Simulation summary

rev-vdW-DF2//r2SCAN+rVV10 predicts that acetylacetone (enol) adsorbed on amorphous SiO2 with 2.1 OSiMe3 and 2.1 OH per nm² (coverage 0.69 per nm², reacted: C6H11O2 (with CH3 from the surface, on Si)) (remark: not checked against measurements; one small patch, and a learned potential made the glass; the surface is metastable, as it has a lower form; other products may be lower) has a reactive adsorption energy from the gas (negative if exothermic) of -0.94 eV.

DFT (r2SCAN) gives an O atom (neighbours Zn at 1.91 Å (which has 4 O), Ga at 2.00 Å (5 O), Zn at 2.06 Å (5 O), In at 2.18 Å (5 O); 2.69 Å from the defect) at interstitial H (charge -1; as H on metal; nearest metals In at 1.9 Å, In at 1.9 Å, Zn at 3.0 Å, Ga at 3.3 Å and In at 3.4 Å) in amorphous phase of In-Ga-Zn-O with 2:2:1 cation stoichiometry (remark: such values missed their lab check; a learned potential made the glass; usually not the lowest form at this charge) a quadrupole coupling C_Q of ¹⁷O of 2.17 MHz and a field-gradient asymmetry η of 0.41.

r2SCAN+rVV10//rev-vdW-DF2 gives CCHCHCHC(C)CHC/Ru(0001) (remark: the same calculation in rev-vdW-DF2 missed its lab check) a formation energy (against CH4(g) and H2(g)) of 8.31 eV.

r2SCAN+rVV10 gives free-standing 2H-WS2 monolayer with an adsorbed I atom (remark: such values missed their lab check) a transition level above valence band (+1/0) of -0.12 eV, a transition level below conduction band (+1/0) of 2.09 eV, a transition level relative to the vacuum level (+1/0) of -6.07 eV, a transition level above valence band (0/-1) of 1.41 eV, a transition level below conduction band (0/-1) of 0.57 eV and a transition level relative to the vacuum level (0/-1) of -4.54 eV.